Calculated properties

[PBEsol] RuRhCo (I4mm, no. 107), (110)-oriented surface, t_film = 9.3 Å (remark: doubtful): work function Φ = 5.06 eV
[r2SCAN] L12 Ni3Sn (Pm-3m, no. 221), Zr atom occupying a Sn lattice site, 1 out of 8: density of states within about 0.4 eV of the Fermi energy = 0.741 states/eV per atom
[PBEsol] BeHg3S4 (I-42m, no. 121) (remark: without LO-TO splitting): maximum zone-center phonon frequency (no LO-TO splitting) = 506 cm⁻¹
[LDA] SrAl2H2, thin (11-20)-oriented layer, t ≈ 14 Å, outermost H atoms replaced with Cl: work function Φ = 4.54 eV
[PBEsol] Ti3Sn (Pm-3m, no. 221): density of states within about 0.4 eV of the Fermi energy = 1.466 states/eV per atom
[PBEsol] HfZr5C2P2 (Amm2): density of states within about 0.4 eV of the Fermi energy = 0.453 states/eV per atom, E_mix (ref. Zr3CP and Hf3CP, both Cmcm) = -5.233 meV per atom
[HSE06] Ti4IrCu, thin (110)-oriented layer, t ≈ 8 Å, outermost Cu atoms replaced with Li (remark: doubtful): work function Φ = 3.72 eV
[r2SCAN] Nb3W2Mo3 (P-1, no. 2): ΔEf = -0.12 eV per atom
[r2SCAN+SOC] Ti3InN (C2/m), (010) surface, 4.1 Å film: work function Φ = 3.69 eV
[MACE-MPA-0 (machine-learned potential)] KAgReBr5Cl (P1, no. 1): ΔEf = -0.84 eV per atom
[MS0] CaSnN2 (I-42d), neutral Sn interstitial, 32-atom cell, from the pure elements (remark: doubtful: it includes the strain energy of another functional's geometry): formation energy E_f = 5.55 eV
[BLYP] RuNi2Cu (R3m, no. 160), (11-20)-oriented surface, t_film = 7.7 Å (remark: doubtful): magnetization M = 0.41 Bohr magnetons per atom
[PBEsol] Ca3AuSn3Ge2 (P-62m, no. 189): bulk modulus K = 56 GPa
[WC] MgPbSSe (P2/m), neutral Mg-on-Pb antisite (next to 2 S and 4 Se), 32-atom cell, from the pure elements (remark: doubtful: it includes the strain energy of another functional's geometry): formation energy E_f = -1.42 eV
[WC] Sr2SH2 (P-3m1, no. 164): elastic stiffness coefficient c44 = 33.22 GPa, Hill-averaged Poisson ratio = 0.235, longitudinal sound speed in the polycrystalline material = 5.014 km/s, transverse acoustic velocity vT in polycrystalline form = 2.951 km/s, θD from elastic constants = 356.3 K
[LDA] Y2TiNbGe2 (P-4m2), neutral Nb-on-Y antisite, 24-atom cell: density of states within about 0.4 eV of the Fermi energy = 0.851 states/eV per atom
[r2SCAN] TaW3Mo4 (Pmmm, no. 47), vanadium atom occupying a Mo lattice site (next to 8 W), 1 out of 16: density of states within about 0.4 eV of the Fermi energy = 0.444 states/eV per atom
[r2SCAN+D3(BJ)] In2Al5GaTe4S4 (Cm, no. 8): ΔEf = -0.60 eV per atom
[MS0] ordered Ag2Al0.5Ga0.5 (Pm, no. 6) (remark: doubtful: the cell isn't fully relaxed): density of states within about 0.4 eV of the Fermi energy = 0.270 states/eV per atom, E_mix (ref. Ag2Al and Ag2Ga, both Cmmm) = 2.795 meV per atom
[BLYP] CoPTe (P21/c, no. 14), (001)-oriented surface, t_film = 11.5 Å: work function Φ = 4.32 eV
[HSE06] Li4BaAs2 (R-3m, no. 166): theoretical largest energy gap near the Fermi level = 1.234 eV, theoretical E_LUMO − E_HOMO = 1.234 eV
[HSE06] cubic strontium titanium oxide, Si atom occupying an O lattice site, 1 out of 24: theoretical E_LUMO − E_HOMO = 0.308 eV, net spin magnetization integrated over the cell = 2 μ_B, max. atomic spin moment ms = 0.490 μ_B
[HSE06+D3] Na2HfI6 (R-3, no. 148), ultrathin sheet, number of layers: 2: theoretical bandgap = 3.40 eV
[r2SCAN+D3(BJ)] CdI2-type hafnium(IV) telluride, Ge atom occupying a Te lattice site, 1 out of 18: substitution energy = 2.71 eV